K2SnH6 (P-3m1, no. 164) by DFT (LDA) → average electron effective mass 0.36 mₑ
ordered AlP0.8Sb0.2 (I-4, no. 82) by GFN1-xTB (tight binding) → C44 44.44 GPa, largest normal-mode wavenumber at the simulation cell's Brillouin-zone center 413.8 cm^-1, polycrystalline Poisson's ratio ν (Hill average) 0.287, Vickers hardness predicted by an empirical model 5.123 GPa, longitudinal sound speed in the polycrystalline material 6.267 km s⁻¹, isotropic aggregate V_S 3.425 km s⁻¹
Ga2B2N2SbAs (Cm, no. 8) by DFT (PBEsol) → N(E) within ~0.2 eV of E_F 0.085 states/eV per atom
ordered CsHgBrI0.5Cl1.5 (Pm, no. 6) by DFT (PBEsol) (remark: doubtful) → hole effective mass (harmonic mean over directions) 1.400 mₑ